r2SCAN+rVV10 gives tetragonal Sn₁₆Zn₈Cd₇IrSb₃₂ in P-4, no. 81 a mean atomic volume of 32.4 Å3/atom.
PBEsol predicts that monoclinic WTa₅ in C2/m, no. 12 has a bulk modulus B of 223 GPa.
r2SCAN gives the (110) orthorhombic WSr₃N₄ surface in Pmn2₁, no. 31 an ionization potential of 2.24 eV.
r2SCAN+rVV10 predicts that orthorhombic Sn₂Bi₂S₅ in Pnma, no. 62 has a mean atomic volume of 25.0 Å3/atom.
the study of a defect (r2SCAN, against HSE06's band edges) predicts that an iron interstitial defect in tetragonal TiZr₃O₈ in I-42m, no. 121 has a defect formation energy at mid-gap under the most favorable growth conditions of 0.99 eV and a midgap interstitial formation energy E_form relative to the elemental phase of 0.99 eV.
r2SCAN+rVV10 predicts that trigonal Bi₃LuPr₂ in P-3m1, no. 164 has a mean atomic volume of 32.8 Å3/atom.
r2SCAN predicts that the (211) tetragonal GaTl₂Ho₅ surface in I4/mcm, no. 140 has a surface energy of 1.13 J/m^2.
r2SCAN predicts that orthorhombic NiScB₂ in Pnma, no. 62 has a Wulff-averaged surface energy of 2.08 J/m^2, a surface area fraction of the dominant form on the equilibrium crystal shape of 31 %, a flatness of the Wulff construction of 1.071, an elongation of the Wulff shape of 1.18 and a nanoparticle formation energy (size 5 nm) of -0.466 eV/atom.
r2SCAN+rVV10 gives Y4N2Te2S in C2/m a magnetic moment of 0.00 μ_B/atom.
r2SCAN gives the (100) monoclinic NdSe₂ surface in P2₁/c, no. 14 (remark: on (100), C next to Nd, H to Se) a dissociation barrier of adsorbed CH₄ (r2SCAN) of 2.48 eV, a r2SCAN E_act for surface dissociation of CH₄ (gas-phase initial state) of 2.363 eV, an EFS(CH₄ dissociation, adjacent fragments, r²SCAN) of 2.22 eV and an ETS for CH₄ dissociation in r2SCAN of 2.36 eV.
r2SCAN predicts that Sc2Co in I4/mcm (remark: with most of the surface rearranged) has an elongation of the Wulff shape of 1.32, a flatness of the Wulff construction of 1, a Wulff-averaged surface energy of 1.19 J/m^2, a nanoparticle formation energy (size 5 nm) of 0.046 eV/atom and a proportion of the equilibrium crystal habit covered by {001} faces of 1 %.
r2SCAN predicts that rhombohedral LaLi₄P₂ in R-3m, no. 166 has a surface energy γ of the lowest-energy face in its most stable termination of 0.57 J/m^2 and a Φ (lowest-energy face, lowest-energy termination) of 1.98 eV.
r2SCAN predicts that tetragonal Hf₃AuCa₂₄O₃₂ in P4/mmm, no. 123 has a theoretical density of 4.24 g/cm³, an E_compound − E_competing phases of 23 meV/atom and an E_coh of 5.89 eV/atom.
HSE06, as a correction to r2SCAN+rVV10 predicts that the (010) orthorhombic BeGeN₂ surface in Pna2₁, no. 33 (against: GaN) has a HSE06 ionization potential of 6.88 eV and an EA (HSE06) of 1.82 eV.
r2SCAN gives the (211) tetragonal Si₂BSb surface in I-42d, no. 122 a surface energy of 1.18 J/m^2.
HSE06 gives FeOCl-type ZrNI a theoretical smallest direct gap of 2.19 eV and a theoretical band gap with SOC of 2.02 eV.
r2SCAN gives tetragonal Al₃BaSi in I4mm, no. 107 a theoretical bandgap energy of 0.00 eV.
r2SCAN gives the (112) orthorhombic GaCo₂Zr₂ surface in Immm, no. 71 an adsorption energy of the undissociated NH₃ molecule with the r²SCAN meta-GGA of -1.19 eV.
r2SCAN+rVV10 predicts that ZrTeS in P3m1 has a theoretical density of 5.15 g/cm³, an E_compound − E_competing phases of 7 meV/atom and an E_coh of 5.27 eV/atom.
r2SCAN+rVV10 gives rhombohedral MnZnTe₂ in R3m, no. 160 a mean atomic volume of 29.5 Å3/atom.
HSE06 predicts that triclinic Ru₈Al₇MnO₃₂ in P-1, no. 2 has a theoretical bandgap energy of 0.27 eV.
r2SCAN+U gives MnAlSiO5 in Pnma a theoretical density of 3.45 g/cm³ and an E_compound − E_competing phases of 31 meV/atom.
r2SCAN, against HSE06's band edges gives a nickel interstitial defect in orthorhombic BaGe₂O₅ in Cmce, no. 64 an ionisation energy of the defect's deepest level with respect to the closer band edge of 1.89 eV.
r2SCAN gives AuCd-type PtNb a formation enthalpy of -0.69 eV/atom.